Computed values

Zr$_2$BS (R$\bar{3}$m, No. 166) | DFT (r2SCAN) | mean Zr Bader volume 13.3 Å^3 | mean B Bader volume 17.2 Å^3 | mean S Bader volume 22.0 Å^3
SnRh$_2$MgO$_6$ (R3, No. 146) | DFT (r2SCAN) | mean Mg Bader volume 4.7 Å^3 | mean Rh Bader volume 12.2 Å^3 | mean Sn Bader volume 10.1 Å^3 | mean O Bader volume 11.6 Å^3
Cd$_2$As$_3$I (C2/c, No. 15) | r2SCAN+rVV10 | mean Cd Bader volume 21.4 Å^3 | mean As Bader volume 25.1 Å^3 | mean I Bader volume 41.7 Å^3
La6PdAu (I4/mmm) | DFT (r2SCAN) | mean La Bader volume 30.4 Å^3 | mean Pd Bader volume 28.4 Å^3 | mean Au Bader volume 31.6 Å^3
Au$_7$Sb$_3$ (Immm, No. 71) | DFT (r2SCAN) | mean Au Bader volume 22.1 Å^3 | mean Sb Bader volume 21.2 Å^3
SnPd$_2$RuSc$_4$ (R$\bar{3}$m, No. 166) | DFT (r2SCAN) | mean Sc Bader volume 11.1 Å^3 | mean Ru Bader volume 26.2 Å^3 | mean Pd Bader volume 24.6 Å^3 | mean Sn Bader volume 29.2 Å^3
RuPtSr$_2$O$_6$ (C2/m, No. 12) | DFT (r2SCAN) | mean Sr Bader volume 16.0 Å^3 | mean Pt Bader volume 17.8 Å^3 | mean Ru Bader volume 10.0 Å^3 | mean O Bader volume 12.6 Å^3
Mg$_2$SiS$_4$ (I$\bar{4}$2m, No. 121) | DFT (r2SCAN) | mean Mg Bader volume 6.5 Å^3 | mean Si Bader volume 5.7 Å^3 | mean S Bader volume 36.3 Å^3
TiGaBa$_2$S$_5$ (Cmc2$_1$, No. 36) | r2SCAN+rVV10 | mean Ba Bader volume 25.3 Å^3 | mean Ga Bader volume 12.6 Å^3 | mean Ti Bader volume 10.7 Å^3 | mean S Bader volume 28.9 Å^3
AlMoVTi (F$\bar{4}$3m, No. 216) | DFT (r2SCAN) | mean Ti Bader volume 10.7 Å^3 | mean V Bader volume 12.8 Å^3 | mean Mo Bader volume 21.8 Å^3 | mean Al Bader volume 15.2 Å^3
ZrSnF6 (P2/c) | r2SCAN+rVV10 | mean Zr Bader volume 9.4 Å^3 | mean Sn Bader volume 19.2 Å^3 | mean F Bader volume 13.1 Å^3
RbAu4In2 (I4/mcm) | DFT (r2SCAN) | mean Rb Bader volume 26.1 Å^3 | mean Au Bader volume 24.7 Å^3 | mean In Bader volume 20.5 Å^3